Formula  Space group  Theory  Formation energy [eV/atom]
Br3Hg2Te  C2/m  r2SCAN+rVV10  -0.38
BaBeHN  Pmc2_1  DFT (PBE)  -0.67